First-principles data

| Crystal | Symmetry | Case | Theory | Remark | Result |
|---|---|---|---|---|---|
| MnFe6Ga6 | Immm, No. 71 | - | DFT-r2SCAN | - | formation energy -0.15 eV per atom |
| Mg2SnGeO6 | P-31c | no spin | r2SCAN+U+rVV10 | - | volume 10.6 Å³ per atom |
| MgTi2O4 | Imm2, No. 44 | - | r2SCAN+U | - | bulk modulus 123 GPa |
| Ba4CuN3 | P-6m2, No. 187 | - | DFT-r2SCAN | - | magnetic moment 0.00 μB per atom |
| Ba4Ru3O12 | R-3m, No. 166 | - | DFT-r2SCAN | the magnetic order is undecided | largest atomic moment 1.41 μB; magnetisation 0.09 T; size of the spin polarisation at Fermi level 100 %; lead of parallel spins over the best other order -85 meV per magnetic atom |
| SrCo2NbN3 | P1, No. 1 | - | DFT-r2SCAN | - | formation energy -0.48 eV per atom |
| NiCoTe3 | P312 | - | r2SCAN+rVV10 | - | formation energy -0.19 eV per atom |
| Y2Cu3 | Cmce, No. 64 | - | DFT-r2SCAN | - | formation energy -0.19 eV per atom |
| La2Yb2Te5 | P21/m, No. 11 | - | r2SCAN+rVV10 | - | volume 33.5 Å³ per atom |
| Ti2GeO2 | P1, No. 1 | - | DFT-r2SCAN | the magnetic order is undecided | largest atomic moment 0.52 μB; magnetisation 0.01 T; size of the spin polarisation at Fermi level 5 %; lead of parallel spins over the best other order 0.0 meV per magnetic atom |
| Ga2O | P21/c, No. 14 | - | DFT-r2SCAN | - | volume 16.0 Å³ per atom |
| SrNiF6 | P2/c, No. 13 | spin-paired calculation | DFT-r2SCAN | - | density 4.42 g/cm³; cohesive energy 4.19 eV/atom |